At the SG4 level, a Cd-on-Zn substitution (site 1 of 3) in Sr₂Ag₃Zn₄Sn (C222) (1 in 12) shows a density of states within about 0.4 eV of the Fermi level of 0.452 states/eV per atom.
According to BLYP, neutral Li on the U site in Li₂UN₂ (P-3m1) (30-atom cell) has a density of states within about 0.4 eV of the Fermi level of 0.542 states/eV per atom, a spin polarisation near the Fermi level of 60.92 %, a net spin moment of the cell of 6.985 μB and a largest spin moment on one atom of 1.836 μB.
At the rVV10 level, a neutral Pt vacancy (site 1 of 5) in Pt5SSe8Te (P3m1) (45-atom cell) shows a density of states within about 0.4 eV of the Fermi level of 0.360 states/eV per atom.
According to r2SCAN, Sc₄Rh₈TlInAl₂ (I4/mmm) has a density of states within about 0.4 eV of the Fermi level of 0.271 states/eV per atom and an energy of mixing from Sc2Rh4InAl and Sc2Rh4TlAl in the P4/mmm structure of 0.138 meV/atom.
According to HSE06, a neutral Ag-site vacancy in Ba₈AuAg₃ (R-3m) (24-atom cell) has a density of states within about 0.4 eV of the Fermi level of 0.941 states/eV per atom.
According to r2SCAN+SOC, a neutral H interstitial defect in NbWIrO₉ (P3) (36-atom cell) has a density of states within about 0.4 eV of the Fermi level of 0.300 states/eV per atom.
At the PBEsol level, Y2RuIr3Si4 (P-4m2) shows a density of states within about 0.4 eV of the Fermi level of 0.501 states/eV per atom.
According to rVV10, a neutral Se-on-Te antisite in Hf2Se3Te (Pm) (24-atom cell) has a density of states within about 0.4 eV of the Fermi level of 0.116 states/eV per atom.
According to PBEsol, a neutral Al-site vacancy in Zr₃Co₂PdAl₃ (P31m) (27-atom cell) has a density of states within about 0.4 eV of the Fermi level of 0.658 states/eV per atom.
According to PBEsol, Au substituting for Pd in Pt9Pd2Sb (P4/mmm) (1 in 8) has a density of states within about 0.4 eV of the Fermi level of 1.176 states/eV per atom.
At the r2SCAN level, a neutral Fe-site vacancy (site 1 of 3) in ScFe₁₂ (Immm) (26-atom cell) shows a density of states within about 0.4 eV of the Fermi level of 0.690 states/eV per atom, a spin polarisation near the Fermi level of -56.26 %, a net spin moment of the cell of 59.37 μB and a largest spin moment on one atom of 2.927 μB.
At the HSE12s level, a Si-on-As substitution in Ta₄InC₂As (P-6m2) (1 in 4) shows a density of states within about 0.4 eV of the Fermi level of 0.331 states/eV per atom.
According to r2SCAN, a neutral Sr-on-Ag antisite (site 3 of 3) in SrAg6As2 (P4/mmm) (36-atom cell) has a density of states within about 0.4 eV of the Fermi level of 0.310 states/eV per atom.
At the r2SCAN+rVV10 level, an In-on-Sn substitution in Ca₂Pd₄SnSi₃ (P-4m2) (1 in 4) shows a density of states within about 0.4 eV of the Fermi level of 0.437 states/eV per atom.
According to r2SCAN+D3(BJ), Y₄CuSn₈ (Pmm2) (remark: doubtful) has a density of states within about 0.4 eV of the Fermi level of 0.344 states/eV per atom.
At the rMS-RPBEl level, CeCr₂CSi₂ (P4/mmm) shows a density of states within about 0.4 eV of the Fermi level of 1.023 states/eV per atom.